crystal & experiment & theory & formation enthalpy [eV atom⁻¹] \\
\hline
1T-iron dichloride & FeCl2 (lawrencite, R-3m): formation enthalpy -341.8 kJ/mol (298 K) & r2SCAN+rVV10 & -1.1 \\